First-principles data

## Tb2O3 (space group C2/m)
PET-OMat corrected by r2SCAN results
abs(mean αL) over 300–1200 K: 11.1 ×10⁻⁶ K⁻¹
spread in axial thermal expansivity (largest minus smallest) from 300 to 1200 K, by molecular dynamics with an interatomic potential corrected by density functional theory: 3.3 ×10⁻⁶ K⁻¹